When hexagonal Th5Bi3 (space group P63/mcm) is calculated with r2SCAN+rVV10, the density is 11.7 g/cm³.
We ran DFT-r2SCAN on tetragonal AgInSiS4 (space group I-4) and found that its mean Bader charge (Ag) is 0.46 e, its mean Bader charge (In) is 1.37 e, its mean Bader charge (Si) is 2.69 e and its mean Bader charge (S) is -1.13 e.
We ran r2SCAN+rVV10 on monoclinic Na4CaSi2Te6 (space group C2) and found that its energy above hull is 0.0 meV/atom, its cohesive energy is 3.35 eV/atom, its density is 4.05 g/cm³ and its formation energy with spin-orbit coupling is -0.923 eV/atom.
We ran r2SCAN+U on tetragonal BaSr2MnO5 (space group I4/mcm) and found that its distance to the next valence band of its spin is 0.15 eV.
We ran DFT-r2SCAN on trigonal Ta3VGe2C2 (space group P3m1) and found that its field gradient Vzz (V) is -0.73 ×10²¹ V/m², its field gradient's asymmetry (V) is 0.00, its quadrupole coupling size (V) is 0.919 MHz and its highest NQR line (V) is 0.197 MHz.
When orthorhombic BiCuHfS4 (space group Imma) is calculated with DFT-r2SCAN, the volume is 22.1 Å³/atom.
We ran r2SCAN+rVV10 shifted to the HSE06 gap on In2SnSe5 (space group P1) and found that its refractive index at 589 nm (at 22° from b) is 2.76, its refractive index at 589 nm (at 41° from c) is 3.02 and its refractive index at 589 nm (at 16° from a) is 3.16.
We ran DFT-r2SCAN on orthorhombic La5MgIn6 (space group Immm) and found that its elastic constant (C11) is 80.9 GPa, its elastic constant (C12) is 47.1 GPa, its elastic constant (C13) is 16.8 GPa, its elastic constant (C22) is 67.9 GPa, its elastic constant (C23) is 35.0 GPa and its elastic constant (C33) is 91.6 GPa.
We ran DFT-r2SCAN on tetragonal lithium nitride hydride (space group I41/a) and found that its quadrupole coupling size (N) is 0.482 MHz, its highest NQR line (N) is 0.361 MHz, its field gradient Vzz (H) is -0.106 ×10²¹ V/m², its field gradient's asymmetry (H) is 0.00, its quadrupole coupling size (H) is 0.0073 MHz and its highest NQR line (H) is 0.0055 MHz.
We ran r2SCAN+rVV10 on the 121Sb nuclear gamma resonance (NGR) spectrum of monoclinic NaMgSbTe3 (space group P21/m) and found that its isomer shift against InSb (Sb) is -6.57 mm/s, its quadrupole coupling (Sb) is 3.70 mm/s, its field gradient Vzz (Sb) is -8.44 ×10²¹ V/m² and its field gradient's asymmetry (Sb) is 0.08.
When tetragonal Ag5(PO4)Te (space group P4/nmm) is calculated with DFT-r2SCAN, the r2SCAN gap without the coupling is 0.73 eV.
When triclinic C6H12N2O3 (space group P-1) is calculated with r2SCAN+rVV10, the electron mass (along [110]) is 2.1 m_e, the electron mass (normal to the ab plane) is 21 m_e and the electron mass (at 4° from [1−10]) is 45 m_e.